Simulation summary

B2 NiAl(110) slab (Pm-3m, No. 221), 8.2 Å film
functional: revPBE
surface energy: 1.65 J/m²

Pt3Te5Se (R3), neutral Te vacancy (site 2 of 3), 36-atom cell, from the pure elements
functional: GGA-PBE
defect formation energy: 1.42 eV

titanium cobalt nickel silicide TiCoNiSi2 (I-4m2, No. 119)
functional: GGA-PBEsol
volume: 12.5 Å³ per atom

PtInGa (F-43m), (110) surface, 4.4 Å film
functional: PET-OMat-S (machine-learned potential)
surface energy: 0.69 J/m²

intermetallic Mo6PtAl (Pm-3, No. 200), copper on the platinum site (CuPt), 1 in 4
functional: GGA-PBEsol
substitution energy: 1.38 eV

SnSiO4(010) slab (Cmmm, No. 65), 6.4 Å film
functional: HSE06@PBE
ionization potential: 8.84 eV

CuPt-ordered Ga2AsSb (R3m, No. 160)
functional: GGA-PBEsol
remark: doubtful
density of states within about 0.4 eV of the Fermi level: 0.059 states/eV per atom

C15 ScFe2, yttrium on the scandium site (YSc), 1 in 8
functional: GGA-PBE
remark: doubtful: the average over energy may be far from the value at the Fermi level itself, and can even change the other way
spin polarisation near the Fermi level: 1.47 %

zirconium titanium oxide ZrTiO4 (P2/c, No. 13), (010) face, 11.0 Å film
functional: GGA-PBEsol
electron affinity: 3.04 eV

Pd2TeSe3 (P21, No. 4)
functional: MACE-MPA-0 (machine-learned potential)
energy of formation: -0.29 eV per atom

Ge3Si7 (Cm, No. 8), gallium on the silicon site (GaSi) (site 5 of 7), 1 in 21
functional: PET-OMat-S (machine-learned potential)
substitution energy: 0.28 eV

hafnium tin selenide HfSnSe4 (P-3m1, No. 164), neutral hafnium antisite on the tin site (HfSn), 24-atom cell
functional: HSE03
calculated widest gap near the Fermi level: 0.340 eV
calculated gap between filled and empty levels: 0.340 eV

hafnium zirconium iodide HfZrI8 (P2, No. 3)
functional: PBE+D3(BJ)
density: 5.372 g/cm³
mean distance to the nearest neighbour: 2.770 Å
lattice constant a: 7.004 Å
lattice constant b: 8.347 Å
lattice constant c: 7.161 Å
β of the conventional cell: 108.4 °

SnGeSb2Te2Se3 (Cm, No. 8)
functional: MACE-MPA-0 (machine-learned potential)
highest zone-centre vibration of the computed cell: 181.0 cm⁻¹
energy of mixing from SnGeSb2Te5 and SnGeSb2Se5 in the Cm structure: 7.671 meV/atom

zinc-blende AlAs (F-43m), (110) surface, 12.0 Å film
functional: revPBE+D3(BJ)
ionization potential: 5.27 eV
observed: AlAs (F-43m): ionisation energy 6 eV

zinc-blende GaN(110) slab (F-43m, No. 216), 6.4 Å film
functional: PBEsol+D3
remark: doubtful: it includes the strain energy of another functional's geometry
surface energy: 2.32 J/m²